DFT results

Within optB88-vdW//rev-vdW-DF2, the reaction TiCpCl3* + H* → TiCpCl2* + HCl* on Si-terminated TiSi(210) (axes b < c < a) (remark: this method puts whole depositions too far uphill) is found to have a reaction energy relative to isolated adsorbed species, without coadsorbate interactions of 0.83 eV. Within r2SCAN+rVV10//rev-vdW-DF2, the reaction N2O* → NO* + N* on Ru(0001) precovered with 3.1 Me-amd per nm² (1.59 nm² cell, Me-amd: N,N'-dimethylacetamidinate) (remark: not checked against measurements; the layer rearranges into a higher form than its reference, and a lower one may exist) is found to have a reaction energy relative to isolated adsorbed species, without coadsorbate interactions of -2.44 eV. Within RPBE//r2SCAN+rVV10, the etch step *AlF2 + *O + HF(g) + HF(g) → *AlF2-F + *O-H + HF(g) (HF splitting its H-F bond over AlF2 and O, with a second HF as the proton's relay) on Al2O3(0001) (α phase) with a fluorinated surface of 5.1 terminal and 5.1 bridging F per square nanometre (periodic slab with a lateral area of 1.37 nm²) (remark: not checked against measurements; other bonds change too; the product isn't quite the equation's) is found to have a ΔE_rxn with reactants and products at infinite separation of 0.07 eV and a reaction energy from separated reactants to adsorbed products of -0.15 eV. Within HSE06-D3(BJ)//r2SCAN+rVV10 with a ωB97M-V cluster correction, the reaction SnH2* → Sn* + H2(g) (elimination from an adsorbed fragment; the group's H leaves with one of its own H atoms) bridging neighbouring atoms of two dimers in one row (Ge and Ge) on otherwise H-covered Ge(001)-2×1 (2.56 nm² cell) (remark: not checked against measurements) is found to have a reaction energy with products at infinite separation of 0.15 eV and an energy change of reaction up to the adsorbed products of 0.41 eV. Within optB88-vdW//rev-vdW-DF2, the reaction COH* → OH* + C* on Hf/N-terminated HfN(100) (remark: not checked against measurements) is found to have a reaction energy relative to isolated adsorbed species, without coadsorbate interactions of -1.87 eV. loss of one H atom from adsorbed CH3NHCH2CH2N(CH3)CH3 to the surface, forming CH3N(CH3)CH2CH2NCH3* and H*, on Al-terminated Ni2Al3(10-11) was studied in rev-vdW-DF2 (remark: not checked against measurements), where its reaction energy relative to isolated adsorbed species, without coadsorbate interactions equals -0.78 eV. Within rev-vdW-DF2, splitting of CHCCH(CH)O* into co-products CHCHO* and CHC* on the (100) face of iridium (remark: not checked against measurements) is found to have a reaction energy relative to isolated adsorbed species, without coadsorbate interactions of -0.73 eV. CH2NH(ads) → CH2N(ads) + H(ads) on CoSi2(110) with mixed Co/Si termination was studied in RPBE//rev-vdW-DF2 (remark: not checked against measurements), where its reaction energy relative to isolated adsorbed species, without coadsorbate interactions equals 0.43 eV. The reaction SiH3* + H* → SiH4(g) (recombinative desorption) at two neighbouring top atoms (In-SiH3 and In-H) on otherwise H-terminated InN(0001) (three-quarters of the surface atoms H-terminated, A = 1.30 nm² per cell) was studied in HSE06-D3(BJ)//r2SCAN+rVV10 (remark: not checked against measurements; its electronic state is in doubt), where its energy change of reaction up to the adsorbed products equals 0.83 eV and its desorption energy E_des (gaseous product) equals 0.58 eV. The reaction N-SiHCl2* + H → N-SiCl2* + H2 (hydrogen abstraction by a radical; following N-H* + SiHCl3 → N-SiHCl2* + HCl; the grafted Si is bonded to one NH of the surface) on β-Si3N4(0001) terminated with 6.0 NH2 and 6.0 NH groups per nm² (periodic cell with a 1.50 nm² cross section) was studied in rev-vdW-DF2//r2SCAN+rVV10 (remark: not checked against measurements), where its reaction energy with reactants and products at infinite separation equals -0.84 eV, its reaction energy from isolated reactants to adsorbed products (before desorption) equals -0.90 eV and its desorption energy of the gaseous byproduct equals 0.05 eV. loss of one H atom from adsorbed CH3CH2CH2 to the surface, forming CH3CHCH2* and H*, on Si-terminated Mo5Si3(110) was studied in optB88-vdW//rev-vdW-DF2 (remark: not checked against measurements), where its reaction energy relative to isolated adsorbed species, without coadsorbate interactions equals -0.37 eV. Within rev-vdW-DF2, the reaction PF2O* → PFO* + F* on Rh(100) (remark: not checked against measurements) is found to have a reaction energy relative to isolated adsorbed species, without coadsorbate interactions of 0.08 eV. RuF4(ads) → RuF3(ads) + F(ads) on RuAl(110) with mixed Al/Ru termination was studied in RPBE//rev-vdW-DF2 (remark: this method puts whole depositions too far uphill), where its reaction energy relative to isolated adsorbed species, without coadsorbate interactions equals -0.73 eV. the reaction MoO2(acac)2* + O* → MoO2(acac)* + CH3C(O)2CHC(CH3)O* on Mo(321) (acac: acetylacetonate) was studied in optB88-vdW//rev-vdW-DF2 (remark: this method puts whole depositions too far uphill), where its reaction energy relative to isolated adsorbed species, without coadsorbate interactions equals -0.55 eV. the reaction Cu(CH3C(O)CHC(CH2)O)(P(CH3)3)* → Cu(P(CH3)3)* + CH3C(O)CHC(CH2)O* on Al/Cu-terminated η2-CuAl(001) (axes b < c < a) was studied in rev-vdW-DF2 (remark: this method puts whole depositions too far uphill; a bond is so stretched that an adsorbate may be little more than its pieces), where its reaction energy relative to isolated adsorbed species, without coadsorbate interactions equals -0.34 eV. The ligand transfer F* + Al(CH3)3 → CH3* + AlF(CH3)2, which hands CH3 to a top Hf atom (originally bonded to 5 F and 3 O; already with 1 CH3 in place of as many F) on fluorinated monoclinic HfO2(-111) surface at a F coverage of 18.3 nm⁻² (lateral cell area of 1.31 nm²) was studied in rev-vdW-DF2//r2SCAN+rVV10 (remark: not checked against measurements; a surface atom is also pulled from its site; the product has a lower form; the starting surface has a lower form; the surface is metastable, as it has a lower form), where its ΔE (separated reactants → separated products) equals 0.70 eV and its desorption energy of the product molecule equals 2.15 eV. Within HSE06-D3(BJ)//r2SCAN+rVV10, the etch step *Zn + *SH + HCl(g) → *Zn-Cl + H2S(g) (HCl turning SH into H2S; once the site has reacted with 1 HCl) on bare zinc-blende ZnS(110) (1.22 nm² cell) (remark: not checked against measurements; other bonds change too) is found to have an energy of reaction at the most favorable site found, from isolated reactants to desorbed products of -0.07 eV. The reaction Si-C + HCl → Si-Cl + H-C of one molecule with one Si-C bond in H-containing amorphous SiOCN (11 at.% H, simulated as Si40O40N18C10H14) (for cleavage of one typical Si–C bond of length 2.02 Å, Si center bound to 2 O and 2 C, departing C bound to 4 Si, angles at C of 100°, 110° and 122° to the bond) was studied in rev-vdW-DF2 on r2SCAN+rVV10 geometries (remark: the same calculation in r2SCAN+rVV10 missed its lab check on reaction energies; the glass is a bond-switching model; other bonds change too), where its Δ_rE relative to the infinitely separated molecule and glass, negative if exoergic equals -0.70 eV. Within HSE06-D3(BJ)//r2SCAN+rVV10, the reaction GeH3* → GeH2* + H* (decomposition of an adsorbed fragment; the group's H moves to a surface Si atom that is two bonds from its site, and its Ge atom bonds to a surface Si atom that is bonded to its site) at two neighbouring rebonded atoms at a step's foot (Si-GeH3 and Si-H) on stepped Si(001)-(2×1) (rebonded SB steps, otherwise clean) (4.73 nm² slab cell) (remark: not checked against measurements; a bare dimer is flat rather than buckled in some state; its electronic state is in doubt; the steps were kept buckled, though a level form with spins is lower in some methods) is found to have a reaction energy (ΔE_rxn) of -0.83 eV. Within RPBE//r2SCAN+rVV10, the etch step CCl4(g) → CCl3 (on 1 Ru) + Cl (on 1 Ru), where the CCl3 is held only through its Cl, with no bond from its C to the surface (CCl4 breaking its C-Cl bond) on RuO2 (110) surface, no adsorbates (lateral cell area of 1.18 nm²) (remark: not checked against measurements; a far lower form of the product probably exists; its electronic state is in doubt; r2SCAN+rVV10's magnetism here may be an artefact) is found to have a reaction energy relative to the separated reactants of 0.40 eV. the reaction AlBr2I* → AlBr2* + I* on Al-terminated D023-ZrAl3(110) was studied in optB88-vdW//rev-vdW-DF2 (remark: this method puts whole depositions too far uphill), where its reaction energy relative to isolated adsorbed species, without coadsorbate interactions equals -0.15 eV. the reaction Al(acac)(CH3)* → Al(CH3)* + acac* on Al-terminated NiAl(100) (acac: acetylacetonate) was studied in optB88-vdW//rev-vdW-DF2 (remark: this method puts whole depositions too far uphill), where its reaction energy relative to isolated adsorbed species, without coadsorbate interactions equals 0.10 eV. Within rev-vdW-DF2, the surface reaction cyclo[CH(SiCl)CHCHCHCH]* → (Cp)* + SiCl* over the (110) surface of tetragonal MoSi2, Mo/Si-terminated (remark: not checked against measurements) is found to have a reaction energy relative to isolated adsorbed species, without coadsorbate interactions of 0.27 eV. The etch step (*O)4Si + HF(g) → (*O)3SiF + *OH (HF breaking the Si-O back bond) on bare α-quartz SiO2(0001), closed by siloxane bridges (lateral cell area of 1.44 nm²) was studied in RPBE//r2SCAN+rVV10 (remark: not checked against measurements), where its ΔE (separated reactants → product, best site) equals -0.86 eV.